Calculations on a Hf atom (in Br2HHfO; bonded to O and 2 Br, and to 3 O of the surface) of the adsorbed product of the step O-HfBr3* + H2O → O-HfBr2(OH)* + HBr (earlier: HfBr4 binds at O-H and loses Br as HBr) on hydroxylated monoclinic HfO2(-111), with 2.3 terminal OH and 2.3 bridging OH per nm² (coverage 0.76 per nm²) with r2SCAN ΔSCF on r2SCAN+rVV10 geometries (remark: not checked against measurements; the product may have lower forms; less sure for a transition metal in a compound) yield a Hf 4f7/2 core-level shift with respect to Hf bound to 4 Br atoms in gaseous HfBr4 of -2.08 eV, a Hf 4f7/2 CLS in the initial-state approximation, relative to Hf bonded to 4 Br in an isolated HfBr4 molecule of -1.39 eV and a final-state contribution to the Hf 4f7/2 core-level shift relative to Hf bonded to 4 Br in gas-phase HfBr4 of -0.69 eV.

With HSE06 ΔSCF on r2SCAN+rVV10 geometries, we obtain for a Hf atom (in C6H18HfMgN3O; bonded to O and 3 N) of the adsorbed product of the step Mg-O-H* + Hf(NMe2)4 → Mg-O-Hf(NMe2)3* + HNMe2 (earlier: MgCp2 binds at O-H and loses Cp as CpH, then H2O replaces the grafted group's Cp with OH, releasing CpH) on α-cristobalite SiO2(101) with 4.9 single silanols per nm² (coverage 0.61 per nm²) (remark: not checked against measurements; the product may have lower forms; less sure for a transition metal in a compound) a Hf 4f7/2 core-level shift referenced to Hf bound to 4 N in gaseous TDMAH of 0.71 eV.